| Compound | Case | Functional | Remark | Result |
|---|---|---|---|---|
| Si0.5Ge0.5(100)-(2×1) fully H-terminated on the dimers, with 6.5 F per nm² on former H sites | recoil ejection of Si from the surface, kick along the outward normal to the Si atom and not to its ligands, which has 3 Si-F and 1 Si-Ge bonds to the surface or its ligands and lies 0.98 Å below the highest atom, 1.22 nm² cell at 0 K, one trajectory after a recoil of 5.487 eV | r²SCAN molecular dynamics | - | emission angle θ with respect to the surface normal as the SiF3 comes clear 3 degrees; lateral kinetic energy of SiF3 as it clears the surface 0.00 eV; internal kinetic energy of SiF3 at the moment of escape 1.27 eV; instantaneous kinetic energy of the substrate atoms as the SiF3 breaks clear 0.08 eV; maximum substrate atom displacement at the moment of SiF3 escape 0.23 Å |
| β-Si3N4(0001) passivated by 6.0 NH2 and 6.0 NH per nm² | etch step (*N)2(*NH)SiF + HF(g) + H2O(g) → (*N)2SiF2···*NH2 + H2O(g) (HF adding across the Si-N back bond (to *NH), with H2O as the proton's relay), surface area of 1.50 nm² per cell | ωB97M-V//r²SCAN+rVV10 | r2SCAN+rVV10 missed its lab check on barriers; a lower path may exist | barrier height measured from the adsorbed state 1.62 eV; apparent activation barrier relative to the separated reactants 0.39 eV; reverse reaction barrier with an intermediate as the initial state 0.98 eV; overall activation energy with desorption included, taken as the largest climb from any state to a later one 1.62 eV |